Calculated properties

Q: What does r2SCAN give for DyVO4 [I41/a] (remark: 4f moments left out)?
A: The net spin moment is 0.00 μ_B/atom.